Simulation summary

Formula; Space group; Case; Method; Remark; Result; experiment
RhCu2; I4/mmm, no. 139; on the lattice of CoCu2; GGA-PBE; -; "average DOS within approximately ±0.2 eV of the Fermi level 0.873 states/eV per atom; average electron speed at the Fermi level 3.691 10⁵ m/s"; -
BaSr2Zr3O9; P-3m1, no. 164; on the lattice of BaSr2Ti3O9; r²SCAN; without LO-TO splitting; highest optical phonon frequency at Γ 1051 cm^-1; -
LaNdCrO4; I4mm, no. 107; -; GGA-PBEsol; -; mean atomic volume 13.8 Å3/atom; -
ordered Hf0.8Zr0.2Se2; P-3m1, no. 164; +2.4% biaxial strain in the (0001) plane; optB88-vdW; -; calculated Eg (direct) 0.877 eV; -
Ba2SnTiO6; P4/mmm, no. 123; +3% shear strain between [100] and [001]; PET-OMat-S (machine-learned potential); -; "E_strain 3.960 meV per atom; stress in shear 3.042 GPa"; -
BaPbZrSnO6; Pmm2; -; GGA-PBE; -; mean atomic volume 14.9 Å3/atom; -
cadmium gallium sulfide; I-4, no. 82; on the lattice of CdAl2S4; GGA-PBE; -; calculated band gap 2.36 eV; unstrained CdGa2S4 (I-4): band gap 3.44 eV (single crystal, photoelectric measurements)
ordered Sn0.5Ge0.5O2; I4_1md, no. 109; -; GGA-PBEsol; -; lowest optical phonon frequency at Γ (imaginary shown as negative) 120.0 cm^-1; -
HfTi3Si8; Amm2; -; optB88-vdW; -; average DOS within approximately ±0.4 eV of the Fermi level 0.286 states/eV per atom; -
ordered CdS0.5Te0.5; P3m1, no. 156; +0.5% uniaxial strain along [11-20]; HSE; -; calculated band gap 0.83 eV; -
LiInTe2; P3m1; +0.75% biaxial strain in the (0001) plane; GGA-PBE; -; "E_strain 0.730 meV per atom; mean in-plane stress σ∥ (positive = tensile) 0.401 GPa"; -
TiNbW2Co8; P3m1, no. 156; +2.25% biaxial strain in the (11-20) plane; GGA-PBEsol; -; magnetic moment 0.18 μB per atom; -
YAlSe3; Imma; -; PET-OMat-S+D3(BJ) (machine-learned potential); -; E_f -1.23 eV/atom; -
6H-SiC; P63mc; started as P63mc; Tersoff (force field); -; energy difference ΔE with respect to the R3m phase 0.00 meV per atom; -
Ba2ZnN2; I4/mmm; -; MACE-MPA-0 (machine-learned potential); without LO-TO splitting; highest optical phonon frequency at Γ 635 cm^-1; -
CrNiSe2; P-3m1, no. 164; -; GGA-PBE; -; "average DOS within approximately ±0.2 eV of the Fermi level 0.590 states/eV per atom; degree of spin polarisation around EF 52.84 %; highest spin magnetic moment among all atomic sites 2.763 μ_B"; -